Simulation summary

Within r2SCAN + T-matrix, the W interstitial (W_i) in 4H-carborundum (space group P6_3mc) (neutral defect in the 4H polytype) (remark: not checked against measurements) is found to have a minimum resonant phonon-scattering frequency, sharp or broad, from the phase shifts δ(ω) of 4.2 THz.
Within PBEsol (partly with r2SCAN force constants) + T-matrix, Er on In's site in ZnInGaO4 (space group R3m) (ordered model, neutral) (remark: not checked against measurements; the real, disordered material conducts heat much less well) is found to have a minimum resonant phonon-scattering frequency, sharp or broad, from the phase shifts δ(ω) of 2.0 THz.
Within HSE06 (partly with r2SCAN force constants) + T-matrix, a Mn substitutional on Al (Mn_Al) in 2H-aluminium nitride (defect charge -1, spin magnetic moment 5 μB) (remark: not checked against measurements; the defect's scattering is probably a little low; a charged defect's resonance can depend on the cell's size; leaves out scattering by the defect's spin or reorientation) is found to have a minimum resonant phonon-scattering frequency, sharp or broad, from the phase shifts δ(ω) of 5.2 THz.